First-principles data

Compound & Symmetry & Functional & Remark & Result \\
\hline
GePb3 & P-4m2 & PET-MAD-S 1.6 (machine-learned potential) & without LO-TO splitting & highest Γ-point phonon frequency 182 cm-1 \\
Ba3Zr2TiO9 & P4/mmm & rigid-ion Morse (force field) & - & atomic volume 14 Å³/atom \\